First-principles data

Y2Zn4Al3Ga in #21 by PBEsol → volume 18 Å³ per atom
TaPtCuAl in #216 by EAM (force field) → volume 16 Å³ per atom
SnGe2C in #160 by PBEsol → volume 19 Å³ per atom
MnIn in P4/mmm by PBEsol → volume 16 Å³ per atom
In3GaAsN2Sb in Cm by PBEsol → volume 21 Å³ per atom
MoCuAl4 in R-3m by PET-MAD-S 1.6 (machine-learned potential) → volume 17 Å³ per atom
TiCuZn in #194 by TM → volume 14 Å³ per atom
InAlP2 in #122, (001) biaxial strain, ε = +3% by r²SCAN → volume 24 Å³ per atom